Formula	Space group	System	Theory	Result
Ta3Mn	P4/mmm	(110) surface, 4.4 Å film	r²SCAN	⟨d_NN⟩ 2.484 angstrom; film thickness measured between the outermost atomic centers 2.179 angstrom; separation of the closest pair of atoms 2.407 angstrom
Y3ScIn4	-	(110) film, about 10 Å thick, with Al for the outermost In	GGA-PBEsol	⟨d_NN⟩ 3.092 angstrom; thickness between the outermost atoms 7.894 angstrom; nearest-neighbor distance between a substituted site and the rest of the film 2.980 angstrom
Co2NiCu(11-20) slab	P3m1	7.4 Å thick	GGA-PBEsol	⟨d_NN⟩ 2.371 angstrom; film thickness measured between the outermost atomic centers 6.129 angstrom; separation of the closest pair of atoms 2.334 angstrom
BaAl2S4	I422	(100) surface, 11.5 Å film	HSE	⟨d_NN⟩ 2.399 angstrom; film thickness measured between the outermost atomic centers 10.19 angstrom; separation of the closest pair of atoms 2.251 angstrom